Computed values

Within PET-OMat-S (machine-learned potential), CuAg3Cd2I8 (space group C2) is found to have a compression modulus of 12 GPa.
Co3Ag3Cu (space group R3m) was studied in PET-OMat-S (machine-learned potential), where its compression modulus equals 126 GPa.
clausthalite (PbSe) was studied in DFT-HSE06, where its compression modulus equals 51 GPa. Experiment gives it a bulk modulus of 50 GPa.
Ti4MoC5 (space group R-3m) was studied in SevenNet-0 (machine-learned potential), where its compression modulus equals 275 GPa.
Within SevenNet-l3i5 (machine-learned potential), TaCoNi2 (space group I-4m2) is found to have a compression modulus of 208 GPa.
Within DFT-PBEsol, La2AgAuSi2 (space group C2/m) is found to have a compression modulus of 90 GPa.
Ti3NbNi4 (space group I4mm) was studied in PET-OMat-S (machine-learned potential), where its compression modulus equals 156 GPa.
Within MACE-MPA-0 (machine-learned potential), Y2Pt2Sn (space group P4/mbm) is found to have a compression modulus of 97 GPa.
Within SevenNet-0 (machine-learned potential), VMoMnFeAl (space group R3m) is found to have a compression modulus of 167 GPa.
Ca3Pt2In3 (space group P-62m) was studied in PET-OMat-S (machine-learned potential), where its compression modulus equals 44 GPa.
Within DFT-PBEsol, Pb6S2TeSe3 (space group Cm) is found to have a compression modulus of 54 GPa.
Within DFT-r2SCAN, Cs2Ti2Te3Se (space group P1) is found to have a compression modulus of 13 GPa.
Hf6CoZn2 (space group P-62m) was studied in DFT-PBEsol, where its compression modulus equals 122 GPa.
Within SevenNet-0 (machine-learned potential), SrIrZn2 (space group R-3m) is found to have a compression modulus of 70 GPa.
Within PET-OMat-S (machine-learned potential), CuAlSeTe (space group I2_12_12_1) is found to have a compression modulus of 55 GPa.
TlHgInBrCl5 (space group P1) was studied in DFT-PBEsol, where its compression modulus equals 18 GPa.
Ag2HgBr4 (space group I-4) was studied in DFT-r2SCAN, where its compression modulus equals 14 GPa.
Within DFT-r2SCAN, Cd2SSe (space group I-42d) is found to have a compression modulus of 56 GPa.
Mn2CoPtNi8 (space group P2/m) was studied in DFT-PBEsol, where its compression modulus equals 208 GPa.
Ru2CoNi2Al5 (space group P4mm) was studied in MACE-MPA-0 (machine-learned potential), where its compression modulus equals 176 GPa.
Within DFT-PBEsol, C40 TaGe2 (space group P6422) is found to have a compression modulus of 166 GPa.
MoCoRhCu (space group I-4m2) was studied in DFT-HSE06, where its compression modulus equals 260 GPa.
Within PET-OMat-S (machine-learned potential), Ni6Zn8Ga (space group R-3) is found to have a compression modulus of 110 GPa.
Zr4CoRu3Si4 (space group P-1) was studied in DFT-PBEsol (remark: doubtful: it relaxed to a cell whose proportions differ from the given one's by over 8%), where its compression modulus equals 194 GPa.